crystal, case, functional, mean length of the stretching bonds [Å], Cartesian force constant between the bond's two atoms (along the bond) [eV/Å²], hydrogen-bond length from H to O [Å]
α-cristobalite SiO2(101) with a single-silanol density of 4.9 nm⁻², "band of the O-H stretch of weakly hydrogen-bonded OH bonded to Si (the lower in wavenumber of 2 such; one mode per cell) at the reacting site before the step Sn-O-H* + HfCl4 → Sn-O-HfCl3* + HCl (earlier: SnCl4 binds at O-H and loses Cl as HCl, then H2O replaces the grafted group's Cl with OH, releasing HCl (three times)), 1.6 nm² cell", r2SCAN+rVV10, 0.969, 46.7, 2.27